At the r²SCAN level, the (010) surface plane of Pd$_{2}$Se (C2/c) (Se termination above 2 Pd) shows an E$_{vac}$ − E$_{F}$ of 5.46 eV. At the r²SCAN level, the (100) surface of MnFeAl4 (P4/mmm) (ending in MnAl2 over FeAl2) shows an E$_{vac}$ − E$_{F}$ of 3.83 eV. According to r²SCAN, the (110) surface plane of fcc platinum (Pt termination above Pt) has an E$_{vac}$ − E$_{F}$ of 5.33 eV. As measured, the (110) surface of Pt (Fm-3m) has a work function of 5.53 eV (single crystal, (110) face, recommended from several methods). At the r²SCAN level, the (10$\bar{1}$1) surface plane of Ru$_{5}$Pt (P$\bar{6}$2m) (Ru termination above Ru, Ru and Pt) shows an E$_{vac}$ − E$_{F}$ of 4.39 eV. At the r²SCAN level, the (100) surface plane of Heusler Co$_{2}$MnGe (MnGe termination above 2 Co) shows an E$_{vac}$ − E$_{F}$ of 3.74 eV. At the r²SCAN level, the (111) surface plane of LiMg$_{2}$Tl (Fm$\bar{3}$m) (Li termination above Mg) shows an E$_{vac}$ − E$_{F}$ of 2.63 eV. According to r²SCAN, the (100) surface plane of MgNbPd$_{6}$ (P4/mmm) (MgNbPd$_{2}$ termination above 4 Pd) has an E$_{vac}$ − E$_{F}$ of 4.46 eV. According to r²SCAN, the (100) surface plane of FeB-type LaCu (La termination above Cu) has an E$_{vac}$ − E$_{F}$ of 2.36 eV. At the r²SCAN level, the (101) surface plane of Nb$_{6}$MoMn (I4/mmm) (a half layer of Nb termination above Nb, Nb and Mo) shows an E$_{vac}$ − E$_{F}$ of 3.89 eV. According to r²SCAN, the (011) surface plane of SrCaPd$_{2}$Zn (Imm2) (Sr termination above Pd) has an E$_{vac}$ − E$_{F}$ of 2.63 eV. According to r²SCAN, the (10$\bar{1}$1) surface plane of ZrCu$_{2}$P$_{2}$ (P$\bar{3}$m1) (Cu termination above P) has an E$_{vac}$ − E$_{F}$ of 4.21 eV. According to r²SCAN, the (001) surface plane of Nb$_{15}$MoO$_{41}$ (C2) (O termination above Nb and O) has an E$_{vac}$ − E$_{F}$ of 6.17 eV. At the r²SCAN level, the (101) surface plane of Pd$_{21}$Ge$_{8}$ (I4$_{1}$/a) (Pd termination above Pd$_{2}$Ge) shows an E$_{vac}$ − E$_{F}$ of 4.67 eV. According to r2SCAN+rVV10, the (001) surface plane of BaPd$_{2}$Bi$_{2}$ (P2$_{1}$/m) (Pd termination above 2 Bi) has an E$_{vac}$ − E$_{F}$ of 4.48 eV. At the r²SCAN level, the (001) surface plane of Tm$_{3}$Al$_{2}$ (P4$_{2}$/mnm) (Al termination above Tm) shows an E$_{vac}$ − E$_{F}$ of 3.36 eV. At the r²SCAN level, the (100) surface plane of YScCu (Pnma) (Cu termination above Sc) shows an E$_{vac}$ − E$_{F}$ of 3.36 eV.